Calculated properties

HSE06+D3 predicts that 2H-SnS2 (+1.6% (10-10) biaxial strain) has a minimum optical phonon frequency ω_min at the Γ point (imaginary modes negative) of 199.8 1/cm.
GFN1-xTB (tight binding) predicts that HgCu2Br2ClI (P1, #1) has an electron effective mass of 0.31 m₀.
r2SCAN meta-GGA gives Sc2MgGeO6 (P-3m1, #164) a minimum optical phonon frequency ω_min at the Γ point (imaginary modes negative) of 49.34 1/cm.
HSE06 hybrid DFT gives In3AlAs4 (P3m1) a computed energy gap of 0.82 eV.
HSE06 hybrid DFT predicts that LuRb3Br4Cl2 (P-1, #2) has a mean atomic volume of 39.0 A^3/atom.
LAK predicts that Pt3Ta (Pm-3m, #221) has a computed energy gap of 0.00 eV.
MACE-MPA-0 (machine-learned potential) gives BiZrLi (P4/nmm, #129) a K0 of 30 GPa.
PET-OMat-S (machine-learned potential) predicts that In6P2AsSb3 (P3m1, #156) has a ΔHf of -0.12 eV atom⁻¹.